{"compound": "diamond cubic Si", "space_group": "Fd-3m", "system": "interstitial Ta, charge +2, spin 3/2, about Td symmetry, nucleus: Si with 4 Si at 2.35 to 2.36 Å, 4.54 Å from the atom with the most spin, mean of 12 alike", "method": "DD-PBE0 on HSE06 geometries", "remark": "sensitive to the k-mesh", "net spin on the atom (in its Voronoi cell) [electrons]": 0.010}